First-principles data

RPBE on rescaled rev-vdW-DF2 geometries predicts that Si substituting for one Ir atom at a depth of 1.8 Å in Ir(100) (remark: the same calculation in rev-vdW-DF2 missed its lab check on pure metals; the real surface reconstructs, unlike this one) has a Si_Ir defect formation energy with chemical potentials from solid Si and solid Ir of -0.52 eV and an energy of the impurity at this site relative to the same kind of site 3.8 Å deep (negative means more stable here) of -0.32 eV.
RPBE on rescaled rev-vdW-DF2 geometries predicts that one arsenic atom incorporated on the silicon sublattice in the outermost plane of the silicon-terminated (011) face of PtSi (lattice constants ordered b < a < c) (remark: the same calculation in rev-vdW-DF2 missed its lab check on pure metals) has a formation energy of substitutional As at the Si site relative to AsH3(g) − 3/2 H2(g) and Si(s) of -0.65 eV and an energy of the impurity at this site relative to the same kind of site 5.1 Å deep (negative means more stable here) of -1.44 eV.
rev-vdW-DF2 gives one niobium atom incorporated on the aluminum sublattice in the outermost plane of the aluminum-terminated (100) face of RuAl (remark: this method missed its lab check on pure metals; run without spin, though it may be magnetic) a Nb_Al defect formation energy with chemical potentials from solid Nb and solid Al of 1.02 eV and an energy of the impurity at this site relative to the same kind of site 5.8 Å deep (negative means more stable here) of 1.20 eV.
r2SCAN+rVV10 on rescaled rev-vdW-DF2 geometries gives Ta substituting for one Mo atom at a depth of 1.4 Å in Mo(100) (remark: the same calculation in rev-vdW-DF2 missed its lab check on pure metals) a Ta_Mo defect formation energy with chemical potentials from solid Ta and solid Mo of -0.32 eV and an energy of the impurity at this site relative to the same kind of site 4.6 Å deep (negative means more stable here) of 0.03 eV.
rev-vdW-DF2 gives I_Rh in RhSi(011) (structure type MnP, Si termination, depth 0.5 Å) (indexed with b < a < c, I off-site after relaxation) (remark: this method missed its lab check on pure metals) a substitutional formation energy E_f (μ_I from gaseous HI minus 1/2 H2, μ_Rh from bulk solid Rh) of 0.39 eV.
RPBE on rescaled rev-vdW-DF2 geometries gives Cu in place of one Ni atom 2.1 Å below the Al/Ni-terminated NiAl(110) surface (remark: the same calculation in rev-vdW-DF2 missed its lab check on pure metals) a Cu-on-Ni substitutional formation energy E_form with chemical potentials from the elemental solids (Ni ferromagnetic) of 0.75 eV and an energy of the impurity at this site relative to the same kind of site 4.2 Å deep (negative means more stable here) of -0.07 eV.
rev-vdW-DF2 gives substitutional W at the Mo site 1.5 Å below the Si-terminated Mo3Si(110) surface (remark: this method missed its lab check on pure metals) a W_Mo defect formation energy with chemical potentials from solid W and solid Mo of 0.31 eV and an energy of the impurity at this site relative to the same kind of site 4.1 Å deep (negative means more stable here) of -0.04 eV.
RPBE on rescaled rev-vdW-DF2 geometries predicts that one Pd atom filling a single Ni vacancy 4.0 Å beneath the Ni/Si-terminated (111) facet of NiSi (lattice constants ordered b < a < c) (remark: the same calculation in rev-vdW-DF2 missed its lab check on pure metals) has a Pd-on-Ni substitutional formation energy E_form with chemical potentials from the elemental solids (Ni ferromagnetic) of 0.21 eV.
RPBE on rescaled rev-vdW-DF2 geometries gives Pt substituting for one Rh atom at a depth of 4.0 Å in Rh(110) (remark: the same calculation in rev-vdW-DF2 missed its lab check on pure metals) a Pt_Rh defect formation energy with chemical potentials from solid Pt and solid Rh of -0.05 eV and an energy of the impurity at this site relative to the same kind of site 5.2 Å deep (negative means more stable here) of 0.00 eV.
r2SCAN+rVV10 on rescaled rev-vdW-DF2 geometries predicts that W in place of one N atom in the top plane of the N-terminated ε-TaN(10-11) surface (tungsten relaxes away from the ideal site) (remark: the same calculation in rev-vdW-DF2 missed its lab check on pure metals) has a substitution energy (W taken from solid W, N returned to gaseous NH3 minus 3/2 H2) of 4.88 eV.
r2SCAN+rVV10 on rescaled rev-vdW-DF2 geometries gives one oxygen atom incorporated on the silicon sublattice in the outermost plane of the silicon-terminated (021) face of ZrSi2 (axes c < a < b, O relaxes off the site) (remark: the same calculation in rev-vdW-DF2 missed its lab check on pure metals) a reaction energy for substituting O for Si, consuming H2O(g) and releasing H2(g) and Si(s) of -1.13 eV and an energy of the impurity at this site relative to the same kind of site 5.6 Å deep (negative means more stable here) of -2.35 eV.
r2SCAN+rVV10 on rescaled rev-vdW-DF2 geometries gives one S atom filling a single Al vacancy 2.2 Å beneath the Al/Rh-terminated (110) facet of RhAl (remark: the same calculation in rev-vdW-DF2 missed its lab check on pure metals) a reaction energy for substituting S for Al, consuming H2S(g) and releasing H2(g) and Al(s) of 3.39 eV and an energy of the impurity at this site relative to the same kind of site 4.3 Å deep (negative means more stable here) of -0.95 eV.
RPBE on rescaled rev-vdW-DF2 geometries predicts that one As atom filling a single Si vacancy 2.6 Å beneath the Si/Ti-terminated (0001) facet of Ti5Si3 (remark: the same calculation in rev-vdW-DF2 missed its lab check on pure metals) has a formation energy of substitutional As at the Si site relative to AsH3(g) − 3/2 H2(g) and Si(s) of -0.66 eV and an energy of the impurity at this site relative to the same kind of site 5.1 Å deep (negative means more stable here) of 0.02 eV.
BEEF-vdW on rescaled rev-vdW-DF2 geometries predicts that substitutional As at the Co site 3.8 Å below the Si-terminated CoSi2(111) surface (remark: the same calculation in rev-vdW-DF2 missed its lab check on pure metals; the thin clean slab is slightly more stable with its upper planes slid) has an E_f(As_Co) vs. AsH3(g) − 3/2 H2(g) and FM solid Co of 1.63 eV.
rev-vdW-DF2 gives Cu substituting for one Co atom at a depth of 4.1 Å in Al/Co-terminated CoAl(110) (remark: this method missed its lab check on pure metals) a Cu-on-Co substitutional formation energy E_form with chemical potentials from the elemental solids (Co ferromagnetic) of 1.00 eV.
BEEF-vdW on rescaled rev-vdW-DF2 geometries predicts that substitutional P at the Nb site 3.3 Å below the Si-terminated NbSi2(10-12) surface (phosphorus relaxes away from the ideal site) (remark: the same calculation in rev-vdW-DF2 missed its lab check on pure metals; metastable, as a structure with a displaced host atom lies lower) has a formation energy of substitutional P at the Nb site relative to PH3(g) − 3/2 H2(g) and Nb(s) of 3.28 eV.